{"compound": "Li7O3", "space_group": "Pmmn, #59", "method": "DFT (r2SCAN)", "formation energy [eV per atom]": -1.8}